Computed values

A Ga–Mg defect pair (Ga(Zr)–Mg(Zr)) in monoclinic zirconium(IV) oxide (space group P21/c) was studied in PBE0 (remark: the host may rearrange around Ga_Zr–Mg_Zr(-1)), where its Eb (Ga(Zr)′ + Mg(Zr)× → (Ga(Zr)-Mg(Zr))′, positive if bound) equals 0.87 eV. A vacancy–vacancy defect pair (V(Hf)–V(O)) in m-hafnium(IV) oxide was studied in PBE0 (remark: the host may rearrange around v_Hf–v_O(0); the host may rearrange around v_Hf(-2)), where its Eb (V(Hf)′′ + V(O)•• → (V(Hf)-V(O))×, positive if bound) equals 2.63 eV. Within PBE0, an Al–W defect pair (Al(In)–W(In)) in c-diindium trioxide is found to have an Eb (Al(In)× + W(In)••• → (Al(In)-W(In))•••, positive if bound) of 0.18 eV. Within HSE06 hybrid DFT, a F–Se defect pair (F(S)–Se(S)) in 2H-moly disulfide (remark: F_S–Se_S(-1) has its parts in two layers) is found to have an Eb (Fermi level at the conduction band minimum, positive if bound) of 0.04 eV. Within HSE06 hybrid DFT, an Al–Te defect pair (Al(Si)–Te(Si)) in elemental silicon (Si) is found to have an Eb (Al(Si)′ + Te(Si)•• → (Al(Si)-Te(Si))•, positive if bound) of 1.32 eV and an Eb (Al(Si)′ + Te(Si)• → (Al(Si)-Te(Si))×, positive if bound) of 1.00 eV. A Sn–Na defect pair (Sn(Si)–Na(i)) in low quartz (silicon(IV) oxide) was studied in HSE06 hybrid DFT, where its Eb (neutral defects, positive if bound) equals 2.66 eV. A Sr–Y defect pair (Sr(Hf)–Y(Zr)) in hafnium zirconate (HfZrO4) (space group Pc) (compositionally ordered alloy) was studied in HSE06 hybrid DFT, where its Eb (Sr(Hf)× + Y(Zr)′ → (Sr(Hf)-Y(Zr))′, positive if bound) equals 0.10 eV and its Eb (Sr(Hf)′′ + Y(Zr)′ → (Sr(Hf)-Y(Zr))′′′, positive if bound) equals -0.25 eV. Within r2SCAN meta-GGA, a S–C defect pair (S(C)–C(i)) in 4H-carborundum (space group P63mc) is found to have an Eb (S(C)•• + C(i)′ → (S(C)-C(i))•, positive if bound) of 1.07 eV. A C–Ca defect pair (C(Al)–Ca(Al)) in alpha-aluminum(III) oxide (space group R-3c) was studied in r2SCAN meta-GGA (remark: C_Al–Ca_Al(-4) has rearranged away from the named sites; the host may rearrange around C_Al–Ca_Al(-4); C_Al–Ca_Al(-4) may not be converged; the host may rearrange around C_Al(-3)), where its Eb (C(Al)′′′ + Ca(Al)′ → (C(Al)-Ca(Al))′′′′, positive if bound) equals -1.00 eV. A Be–Zn defect pair (Be(Ga)–Zn(Ga)) in beta-gallium sesquioxide (space group C2/m) was studied in r2SCAN meta-GGA (remark: the host may rearrange around Be_Ga–Zn_Ga(+1)), where its Eb (Be(Ga)× + Zn(Ga)• → (Be(Ga)-Zn(Ga))•, positive if bound) equals 0.25 eV. Within HSE06 hybrid DFT, As on Ga's site next to Si on Ga's site in zinc-blende GaAs (space group F-43m) is found to have an Eb (Fermi level at the valence band maximum, positive if bound) of -0.56 eV, an Eb (Fermi level in the middle of the gap, positive if bound) of -0.06 eV, an Eb (Fermi level at the conduction band minimum, positive if bound) of 0.12 eV and an Eb (neutral defects, positive if bound) of 0.12 eV. Within r2SCAN meta-GGA, a Si–Zr defect pair (Si(Y)–Zr(Y)) in cubic yttrium sesquioxide (space group Ia-3) is found to have an Eb (Si(Y)•• + Zr(Y)• → (Si(Y)-Zr(Y))•••, positive if bound) of -0.25 eV, an Eb (Si(Y)• + Zr(Y)• → (Si(Y)-Zr(Y))••, positive if bound) of -0.07 eV, an Eb (Si(Y)′ + Zr(Y)• → (Si(Y)-Zr(Y))×, positive if bound) of 0.57 eV, an Eb (Si(Y)′ + Zr(Y)× → (Si(Y)-Zr(Y))′, positive if bound) of 0.59 eV and an Eb (Si(Y)′ + Zr(Y)′ → (Si(Y)-Zr(Y))′′, positive if bound) of 0.48 eV. Within HSE06 hybrid DFT, F on O's site next to interstitial H in wurtzite BeO (space group P63mc) (remark: some electrons of F_O–H_i(-4) may be the host's own; F_O–H_i(-4) may not be converged; some electrons of F_O(-3) may be the host's own) is found to have an Eb (Fermi level at the conduction band minimum, positive if bound) of -0.14 eV. Within PBE0, a Ge–vacancy defect pair (Ge(La)–V(La)) in A-type lanthanum sesquioxide (remark: the host may rearrange around Ge_La–v_La(-4); Ge_La–v_La(-4) may not be converged; Ge_La–v_La can rearrange into a lower defect) is found to have an Eb (Ge(La)′ + V(La)′′′ → (Ge(La)-V(La))′′′′, positive if bound) of 0.09 eV. Within PBE0, Hf on In's site next to W on In's site in InGaZnO4 (space group P2/m) (an ordered alloy) (remark: Hf_In–W_In(+4) may not be converged; W_In(+3) may not be converged) is found to have an Eb (Hf(In)• + W(In)••• → (Hf(In)-W(In))••••, positive if bound) of -0.53 eV. Within HSE06 hybrid DFT, a Hf–O defect pair (Hf(Si)–O(N)) in beta-trisilicon tetranitride (remark: some electrons of Hf_Si(-2) may be the host's own; the host may rearrange around O_N(-3); some electrons of O_N(-3) may be the host's own) is found to have an Eb (Fermi level at the conduction band minimum, positive if bound) of 0.76 eV.